Formula & Case & Functional & Remark & Result \\
\hline
near-interface Zn_Si in an a-SiO2/a-InGaZnO4 stack & 5.7 Å into the amorphous SiO2 from interface 2, at a site bonded to 4 O, Fermi level at the VBM of amorphous InGaZnO4, against hcp Zn and Si & HISS & one site in one model; includes a wider rearrangement of the stack; a hybrid's energy for a metal is a doubtful reference; not checked against measurements & formation energy (charge -2) 14.42 eV \\
CCH2CHCHCCHCHCH ring adsorbed on Rh(100) & - & optB88-vdW//rev-vdW-DF2 & the same calculation in rev-vdW-DF2 missed its lab check & formation energy (against CH4(g) and H2(g)) 7.12 eV \\
CH3CHOH on PF3/Ir(111) at a precoverage of 2.9 PF3/nm² & 1.03 nm² cell & RPBE//rev-vdW-DF2 & the same calculation in rev-vdW-DF2 missed its lab check on clean surfaces & formation energy (against CH4(g), H2O(g) and H2(g)) 2.36 eV; change in adsorption energy from the clean surface (positive if weaker) 0.02 eV \\
interstitial O2 molecule in amorphous In-Ga-Zn oxide (In:Ga:Zn = 1:1:2) & at a site beside a void where it rests at charge 0 as a triplet O2 molecule, with O bonded to no metal, and O bonded to no metal, Fermi level at the conduction band minimum, against O2 gas & HSE06 (relaxed in HSE06) & a learned potential made the glass; not checked against measurements, and a related check on crystals missed; without dispersion; one site in one model; includes a lasting rearrangement of the glass & formation energy (charge -1) 0.49 eV; formation energy (charge -2) -0.06 eV \\